DFT results

formula & space group & system & theory & volume [Å³/atom] \\
\hline
Mo3CrN4 & C2/m, no. 12 & at 15 gigapascals & SevenNet-0 (machine-learned potential) & 9.4 \\
ordered Al0.2Sc0.8N & R-3m, no. 166 & - & r2SCAN & 10.8 \\
ordered Si0.125Ge0.875 & P-43m, no. 215 & - & GFN1-xTB (tight binding) & 24.0 \\
NbMo3N4 & P2/m, no. 10 & uniaxially strained by -1.5% along [001] & PBEsol & 9.9 \\
Th3B2C3 & P2/m, no. 10 & uniaxially strained by -2% along [001] & PET-MAD-S 1.6 (machine-learned potential) & 15.4 \\
NaLaHf2O6 & P4/mmm, no. 123 & - & optB88-vdW & 13.7 \\
ordered Mg0.75Hg0.25S & P3m1, no. 156 & - & r2SCAN & 23.4 \\
Sr5VCr4O14 & P-3m1, no. 164 & - & PBE+U & 13.6 \\
BaSrTi2O6 & Fm-3m, no. 225 & under biaxial strain of +2% in the (111) plane & PET-MAD-S 1.6 (machine-learned potential) & 12.7 \\
MgCd2S2Se & P3m1, no. 156 & - & PET-OMat-S (machine-learned potential) & 26.4 \\
GeSb2S4 & R3m, no. 160 & - & LDA & 21.7 \\
ordered Sn1.5Ge0.5C & P3m1, no. 156 & under biaxial strain of -1.2% in the (0001) plane & PBEsol & 19.2 \\
Zr3Si3N8 & C2, no. 5 & - & PBEsol & 11.8 \\
Fe2RhNi & P4/mmm, no. 123 & - & PBE & 12.5 \\
CaHF & F-43m & - & PBE & 13.6 \\
ScLaBiTiO6 & R3 & - & CHGNet 0.3.0 (machine-learned potential) & 13.5 \\